{"formula": "Ir₄LaSrGe₄", "sg": "P4/mmm, no. 123", "case": "As_Ge (site 1 of 2), 1 out of 16", "xc": "r2SCAN meta-GGA", "density of states within about 0.4 eV of the Fermi energy [states/eV per atom]": 0.360}
{"formula": "Al₆WTa", "sg": "Cmmm, no. 65", "xc": "AM05", "density of states within about 0.4 eV of the Fermi energy [states/eV per atom]": 0.383}
{"formula": "Fe3Co3PdNi9", "sg": "Pm", "case": "neutral Fe-on-Ni antisite (site 6 of 9), 32-atom cell", "xc": "r2SCAN meta-GGA", "density of states within about 0.4 eV of the Fermi energy [states/eV per atom]": 0.766, "spin polarisation of the electronic states near the Fermi level [%]": -66.06, "total spin moment per cell [Bohr magnetons]": 44.3, "maximum atom-resolved spin moment [Bohr magnetons]": 3.119}
{"formula": "Ti₂CPb", "sg": "C2/m, no. 12", "xc": "BEEF-vdW", "density of states within about 0.4 eV of the Fermi energy [states/eV per atom]": 0.652}
{"formula": "GaPdCoTi", "sg": "F4̄3m, no. 216", "case": "Ni_Co, 1 out of 8", "xc": "DFT (PBEsol)", "remark": "doubtful", "density of states within about 0.4 eV of the Fermi energy [states/eV per atom]": 0.808, "spin polarisation of the electronic states near the Fermi level [%]": -6.93, "total spin moment per cell [Bohr magnetons]": 4.046, "maximum atom-resolved spin moment [Bohr magnetons]": 0.748}
{"formula": "Ag₂PdPt₅", "sg": "Fmmm, no. 69", "xc": "r2SCAN meta-GGA", "density of states within about 0.4 eV of the Fermi energy [states/eV per atom]": 1.055}
{"formula": "MgSc4Ag5", "sg": "P4/mmm", "xc": "BEEF-vdW", "density of states within about 0.4 eV of the Fermi energy [states/eV per atom]": 0.940}
{"formula": "AlBa₃Sb₂O₉", "sg": "P3̄m1, no. 164", "case": "C_O (next to 2 Sb), 1 out of 18", "xc": "r2SCAN meta-GGA", "density of states within about 0.4 eV of the Fermi energy [states/eV per atom]": 0.114}
{"formula": "Rh₃BaGe₂", "sg": "P6/mmm, no. 191", "xc": "DFT (PBEsol)", "remark": "doubtful", "density of states within about 0.4 eV of the Fermi energy [states/eV per atom]": 0.394}
{"formula": "Sn₂Cu", "sg": "Fm3̄m, no. 225", "case": "Pb_Sn, 1 out of 16", "xc": "DFT-LDA", "remark": "doubtful", "density of states within about 0.4 eV of the Fermi energy [states/eV per atom]": 0.473}
{"formula": "(001)-oriented titanium arsenide surface", "sg": "P2₁3, no. 198", "case": "10.0 Å thick film", "xc": "HSE06 hybrid DFT", "density of states within about 0.4 eV of the Fermi energy [states/eV per atom]": 0.389}
{"formula": "Zr3TiSeTe7", "sg": "P3m1", "case": "neutral Ti-on-Te antisite (site 6 of 7), 36-atom cell", "xc": "MS-PBEl", "density of states within about 0.4 eV of the Fermi energy [states/eV per atom]": 0.556}
{"formula": "W₂TiZrSi₈", "sg": "C222, no. 21", "case": "V_W⁰, 24 atoms/cell", "xc": "OFR2", "density of states within about 0.4 eV of the Fermi energy [states/eV per atom]": 0.313}
{"formula": "AlAgMo₃Nb₃", "sg": "R3, no. 146", "case": "Ag_Mo⁰, 32 atoms/cell", "xc": "HSE12", "density of states within about 0.4 eV of the Fermi energy [states/eV per atom]": 0.606}
{"formula": "In₆Pd₅", "sg": "C2/m, no. 12", "case": "V_Pd⁰ (site 2 of 3), 33 atoms/cell", "xc": "r2SCAN meta-GGA", "density of states within about 0.4 eV of the Fermi energy [states/eV per atom]": 0.327}
{"formula": "WTaS₂Te₂", "sg": "P6̄m2, no. 187", "xc": "r2SCAN+rVV10+SOC", "remark": "doubtful: a reported test of magnetic order or of stability may not show what is said of it", "density of states within about 0.4 eV of the Fermi energy [states/eV per atom]": 0.547}